r2SCAN+rVV10 predicts that the gallium aluminum sulfide Ga2AlS4 (P63/mmc) has a shear modulus G of 24 GPa and a Young's modulus of 60 GPa.
HSE06 with spin-orbit coupling where it matters, at 300 K predicts that AgBr2ClGaH2Si3 (P-1) (carriers: holes) has a density of states effective mass of holes calculated with the HSE06 hybrid functional of 1.15 m_0.